Calculations on a freestanding sheet of trigonal BrSbTe [P3m1, No. 156] (2L) with r²SCAN+D3(BJ) (remark: doubtful) yield an ionization potential (IP) of 6.46 eV.

Calculations on a (110) slab of orthorhombic As₂GaK₂Li [Cmce, No. 64] (14.4 Å thick) with HSE06 yield an ionization potential (IP) of 3.70 eV.

Calculations on a (001) slab of tetragonal Br₅CsRb₄ [I4/mmm, No. 139] (17.3 Å thick) with r²SCAN+D3(BJ) yield an ionization potential (IP) of 6.05 eV.

Calculations on a (0001) slab of rhombohedral Bi₂Se₃ [R-3c, No. 167] (9.7 Å thick) with MS-PBEl yield an ionization potential (IP) of 4.74 eV.

Calculations on the (010) surface of Pb3SnSe2Te2 [Cm] (8.8 Å film) with r²SCAN yield an ionization potential (IP) of 4.76 eV.

Calculations on a sheet of Ag2TeCl6 [R-3] (1 layer) with HSE06+D3(BJ) yield an ionization potential (IP) of 7.91 eV.

With HISS, we obtain for a freestanding sheet of monoclinic Bi₃S₂SbTe₄ [Pm, No. 6] (layer number N = 1) (remark: doubtful) an ionization potential (IP) of 5.58 eV.

With HISS, we obtain for a (110) slab of monoclinic CFLaN₂ [P2₁/m, No. 11] (12.6 Å thick) an ionization potential (IP) of 6.42 eV.